Simulation summary

| Formula | Space group | Functional | Calculated VBM–CBM gap [eV] |
|---|---|---|---|
| Na$_2$GeIrO$_6$ | P2$_1$/c | DFT-HSE06 | 1.59 |